DFT results

C7H5Cl5OTi (space group P-1) | r²SCAN+rVV10 | electron effective mass for density of states calculations 10 m0 | Nc at 300 K 8.1e+20 per cm³ | energy distance from the lowest conduction band to the next 0.00 eV | mh 9.2 m0 | density of states effective mass of holes 8.5 m0 | effective DOS Nv (T = 300 K) 6.2e+20 per cm³
Ba2Pt6SiP (space group R-3m) | DFT (r2SCAN) | occupation n_3p per P atom 3.8 | occupied P 3p band centre relative to EF -5.36 eV
MgTaB4 (space group Immm) | DFT (r2SCAN) | ε2^inter(0.5 eV) 5.1 | ε2^inter(0.75 eV) 5.6 | ε2^inter(1 eV) 8.8 | ε2^inter(1.25 eV) 13 | ε2^inter(1.5 eV) 17 | ε2^inter(2 eV) 16
ordered Hf0.5Zr0.5RhBi (space group Pm) | DFT (r2SCAN) | nearest-neighbour Hf–Rh distance 2.75 angstrom | nearest-neighbour Rh–Bi distance 2.75 angstrom | nearest-neighbour Zr–Rh distance 2.77 angstrom